DFT results

The (110) surface of MgTaN2 (space group P4/mmm) (8.7 Å film) was studied in PET-OMAD-S (machine-learned potential), where its surface formation energy equals 1.22 J/m².

Within MEAM (force field), the PtCu4 (10-11) surface (space group No. 166) (9.1 Å thin film) is found to have a surface formation energy of 1.43 J/m².

Within GGA-PBEsol, the copper silver sulfide (100) surface (space group No. 63) (5.8 Å thin film) is found to have a surface formation energy of 0.39 J/m².

Within GGA-PBEsol, the GaBSb2 (11-20) surface (space group No. 160) (8.0 Å thin film) is found to have a surface formation energy of 0.52 J/m².

the Pb2SnSe3 (100) surface (space group No. 139) (8.6 Å thin film) was studied in LDA (VWN) (remark: doubtful: it includes the strain energy of another functional's geometry), where its surface formation energy equals 0.39 J/m².

Within MACE-MPA-0 (machine-learned potential), the PtPdSi (100) surface (space group No. 119) (10.1 Å thin film) (remark: doubtful) is found to have a surface formation energy of 1.29 J/m².

the TiW2 (11-20) surface (space group No. 164) (6.7 Å thin film) was studied in GGA-PBE (remark: doubtful: it includes the strain energy of another functional's geometry), where its surface formation energy equals 2.76 J/m².

the Ga3AlP2As2 (010) surface (space group No. 8) (6.0 Å thin film) was studied in MACE-MPA-0 (machine-learned potential), where its surface formation energy equals 0.67 J/m².